Calculated properties

fluorinated monoclinic HfO₂(-111) with a surface F density of 18.3 × 10¹⁴ cm⁻², surface Hf atom (bonded to 3 O and 4 F, and to O of the adsorbate; 2.1 Å below the adsorbate-free surface's top heavy atom) beside intact adsorbed acetic acid, adsorbate coverage of 0.76 per nm² / r2SCAN+rVV10 (remark: the surface is metastable, as it has a lower form; a bond of the surface opens) / min. Hf-O bond distance 1.96 angstrom / largest bonded Hf–O distance 2.31 angstrom / min. Hf-F bond distance 2.06 angstrom / largest bonded Hf–F distance 2.40 angstrom / Hf–O bond length to the adsorbate 2.16 angstrom